DFT results

elementary step CHNH2* + * → CNH2* + H* on Ru(10-11) | r²SCAN+rVV10//rev-vdW-DF2 (remark: the same calculation in rev-vdW-DF2 missed its lab check) | reaction barrier measured from the adsorbed reactant: 0.34 eV
the reaction MoH2(cyclo[CCHCHCHCH])(Cp)* → MoH2(Cp)* + cyclo[CCHCHCHCH]* on Mo(111) | RPBE//rev-vdW-DF2 | reaction barrier measured from the adsorbed reactant: 0.47 eV